Q: What does HSE06 on r2SCAN geometries give for an O atom (bonded to 1 In and 3 Zn; 3.20 Å from the defect) at an O vacancy (charge 0; the missing O was bonded to 1 In and 3 Zn; nearest metals Zn at 1.6 Å, Zn at 2.1 Å, Zn at 2.3 Å, In at 2.6 Å and Zn at 3.3 Å) in amorphous InZnO_x (In/Zn = 1/5) (remark: such values missed their lab check; a learned potential made the glass)?
A: The electric quadrupole coupling constant C_Q of the O-17 nucleus is 2.06 MHz.

Task: estimate the HSE06 ΔSCF on r2SCAN geometries result for the Hf(Al)–Y(Al) pair in corundum (Al2O3) (charge -1, atom: O with 2 Al at 1.80 to 2.02 Å, 1 Hf at 2.05 Å and 1 Y at 2.09 Å, 2.0 Å from the defect) (remark: such values missed their lab check).
Answer: ΔBE(O 1s) vs. defect-free bulk -1.08 eV

Task: estimate the rev-vdW-DF2//r2SCAN+rVV10 result for the reaction Ga(C2H5)2* → GaC2H5* + H* + C2H4(g) (β-hydride elimination; the group's β H atom goes to a surface In atom that is bonded to its site) at two bonded surface atoms (In-H and As-Ga(C2H5)2) on otherwise clean InAs(110) (1.57 nm² cell) (remark: not checked against measurements).
Answer: E_a 1.65 eV and E_b,rev referenced to the adsorbed products 0.68 eV

Task: estimate the HSE06 on r2SCAN geometries result for MgZnO2 (Pmc21) with 6.25% of the Mg sites occupied by Al (1.3×10²¹ cm⁻³) (ordered alloy, periodic array of neutral dopants, at the undoped r2SCAN lattice, no spin-orbit coupling) (remark: not checked against measurements).
Answer: band velocity at the Fermi surface normalized to the undoped band's (corrected for the dopant array's band folding) 1.02, unfolded spectral weight at the Fermi level 99 %, Al character of the band at the Fermi surface 1.1 % and projected weight of the undoped band on the atom to be replaced, at the Fermi surface 0.6 %

Q: What does DFT-HSE06 give for v(Ti) in tetragonal SrTiO3 (net spin 1 μB at charge -3 and 0 μB at charge -4) (remark: one charge is never the lowest (negative U); depends on the cell's size; may include a distortion of the host itself; such energies were too low in their lab check)?
A: The vertical transition energy for radiative electron capture, initial charge state -3 is 1.03 eV and the vertical photoionization energy for hole emission from charge state -3 is 2.33 eV.

Task: estimate the DFT-r2SCAN result for the As(N)–Li(Ga) pair in gallium nitride GaN (charge 0) (remark: HSE06 may give another structure).
Answer: N Bader charge averaged over 3 atoms located 2.1 Å from the center of the defect -1.55 e, mean net Bader charge of 3 gallium atoms located 3.1 Å from the center of the defect (algebraically lower of 2 site types there) 1.40 e, Ga QTAIM charge (single atom, 3.1 Å from the defect centre, higher-valued of 2 site types there) 1.63 e, Ga Bader charge averaged over 2 atoms located 3.3 Å from the center of the defect 1.60 e, QTAIM charge of a single Ga atom 3.4 Å away from the defect centre 1.58 e and QTAIM charge of a single Ga atom 3.5 Å away from the defect centre 1.58 e

Task: estimate the RPBE//r2SCAN+rVV10 result for the reaction Si(SiH3)4(g) → Si(SiH3)3* + SiH3* (dissociative adsorption; the two halves go to facing atoms of two dimer rows) at whichever two nearby dimer atoms give the lowest path (bare Ge and bare Ge) on clean (001) surface of germanium with 2×1 periodicity (2.56 nm² cell) (remark: r2SCAN+rVV10 missed its lab check on barriers).
Answer: ΔE‡ (from the adsorbed state) 0.59 eV, TS energy vs. separated reactants 1.39 eV, ΔE‡_rev 1.66 eV and effective energy barrier (largest climb from any state to any later state on the path) 1.39 eV

Task: estimate the DFT-r2SCAN result for Re(i) in cubic cobalt silicide CoSi2 [Fm-3m, no. 225].
Answer: q_Bader(Re) -0.68 e, atomic magnetic moment of rhenium 0 Bohr magnetons, defect relaxation volume 11.5 Å3, shortest Re-Si interatomic distance 2.46 Å and shortest Re-Co interatomic distance 2.65 Å